According to r2SCAN, CoCuGa3 in P3m1, No. 156 has a calculated band gap of 0.00 eV.